Calculated properties

## NiSi2 (nickel disilicide) (space group I4/mcm, #140), V_Si^{×} center, 24-atom supercell at +0.8% equibiaxial strain parallel to (001), Si-rich growth conditions
PBE results
remark: doubtful: it includes the strain energy of another functional's geometry
energy of formation: 0.27 eV

## LiAg3O2 (space group Ibam, #72), V_Li^{×} center, 24-atom simulation cell, with respect to the elemental phases
PET-MAD-S 1.6 (machine-learned potential) results
energy of formation: 3.59 eV